Computed values

Task: estimate the HSE06 ΔSCF on r2SCAN+rVV10 geometries result for a surface Hf atom (bonded to 7 O; 1.3 Å below the adsorbate-free surface's top heavy atom) beside reacted XeF2 (split into Xe (with no bond to the surface) and 2 × F (on Hf)) on hydroxylated monoclinic HfO2(001), with 7.6 bridging OH per nm² (coverage 0.95 per nm²) (remark: its lab check passed, but had no case like this; other products may be lower; less sure for a transition metal in a compound).
Answer: binding energy offset of the hafnium 4f7/2 photoemission peak from the substrate's own peak 0.41 eV